Calculated properties

With DFT-PBEsol, we obtain for defect chalcopyrite ZnAl2Se4 (remark: doubtful) a reciprocal of the direction-averaged inverse hole effective mass of 0.395 m0.
Calculations on ZrSnGe2O8 [C222, #21] with DFT-PBEsol (remark: doubtful) yield a reciprocal of the direction-averaged inverse hole effective mass of 3.327 m0.
Calculations on HfGe2SiO8 [Pm] with DFT-r2SCAN yield a reciprocal of the direction-averaged inverse hole effective mass of 1.538 m0.
With RPBE, we obtain for Mg2CdZn3O6 [R3] (remark: doubtful) a reciprocal of the direction-averaged inverse hole effective mass of 0.689 m0.
Calculations on Ga4Al2As3P3 [P1, #1] with DFT-PBEsol yield a reciprocal of the direction-averaged inverse hole effective mass of 0.246 m0 and a formation energy referenced to the Cc phases of Ga2AlP3 and Ga2AlAs3 of 7.293 meV atom⁻¹.
With SCAN, we obtain for Zr2SnGeO8 [Immm] a reciprocal of the direction-averaged inverse hole effective mass of 1.667 m0.
With r2SCAN+D3(BJ), we obtain for Ga2TeSe [P63mc, #186] a reciprocal of the direction-averaged inverse hole effective mass of 0.268 m0.
Calculations on a two-dimensional (2D) nanosheet of SnGeSe4 with SCAN yield a reciprocal of the direction-averaged inverse hole effective mass of 0.329 m0.
With PBE+D3(BJ), we obtain for In2Ga3P5 [Imm2, #44] a reciprocal of the direction-averaged inverse hole effective mass of 0.181 m0.
With DFT-PBE, we obtain for MgCd2Zn3O6 [C2, #5] a reciprocal of the direction-averaged inverse hole effective mass of 0.412 m0 and a formation energy referenced to the P-4m2 phases of MgZnO2 and CdZnO2 of 5.428 meV atom⁻¹.
Calculations on ScIn5Y2N8 [Pm, #6] with DFT-r2SCAN (remark: doubtful) yield a reciprocal of the direction-averaged inverse hole effective mass of 0.607 m0.
With DFT-PBE, we obtain for In6AlGaN8 [Cm] (remark: doubtful) a reciprocal of the direction-averaged inverse hole effective mass of 0.687 m0.
With GLLB-SC, we obtain for a two-dimensional (2D) nanosheet of gamma-GaSe [R3m, #160] (3 ML) a reciprocal of the direction-averaged inverse hole effective mass of 2.934 m0.
Calculations on Cs4Tl3InI8 [P-3m1, #164] with DFT-PBE (remark: doubtful) yield a reciprocal of the direction-averaged inverse hole effective mass of 1.911 m0.
Calculations on PbCdSe2 [Pmn21, #31] with PBE+D3(BJ) yield a reciprocal of the direction-averaged inverse hole effective mass of 0.364 m0.
With DFT-PBE, we obtain for Pb2ZrTiO6 [I4/m, #87] a reciprocal of the direction-averaged inverse hole effective mass of 0.710 m0 and a max. Γ phonon freq. (computed cell) of 760.6 cm-1.
Calculations on a two-dimensional (2D) nanosheet of WSSe [P-3m1, #164] (4 ML) with PBE+D3(BJ) yield a reciprocal of the direction-averaged inverse hole effective mass of 0.642 m0.
With vdW-DF2, we obtain for InGa2Al2P5 [R3m, #160] a reciprocal of the direction-averaged inverse hole effective mass of 0.317 m0.
With PBE+D3(BJ), we obtain for WMoSe4 [Pmma] a reciprocal of the direction-averaged inverse hole effective mass of 0.905 m0.
Calculations on YLuTa2O8 [P2, #3] with DFT-PBE yield a reciprocal of the direction-averaged inverse hole effective mass of 3.113 m0, a VRH shear modulus G of 50.59 GPa, a VRH Young's modulus of 127.3 GPa, a max. Γ phonon freq. (computed cell) of 788.6 cm-1, a formation energy referenced to the P2/c phases of YTaO4 and LuTaO4 of 2.922 meV atom⁻¹ and a polycrystalline Poisson's ratio ν (Hill average) of 0.258.
With PBEsol+D3(BJ), we obtain for Al4As3P [P-43m, #215] a reciprocal of the direction-averaged inverse hole effective mass of 0.264 m0, a VRH shear modulus G of 41.07 GPa, a VRH Young's modulus of 105.3 GPa, a max. Γ phonon freq. (computed cell) of 410.1 cm-1, a formation energy referenced to the F-43m phases of AlP and AlAs of 4.589 meV atom⁻¹ and a polycrystalline Poisson's ratio ν (Hill average) of 0.281.
Calculations on Cd5SeTe4 [R3m, #160] with DFT-PBEsol (remark: doubtful: the gap is so narrow that the bands may be inverted) yield a reciprocal of the direction-averaged inverse hole effective mass of 0.089 m0.
Calculations on NaLiSe2 [P3m1, #156] with revPBE (remark: doubtful) yield a reciprocal of the direction-averaged inverse hole effective mass of 1.127 m0.
Calculations on Cs2SiCl6 [Fm-3m] with DFT-PBEsol (remark: doubtful) yield a reciprocal of the direction-averaged inverse hole effective mass of 2.062 m0.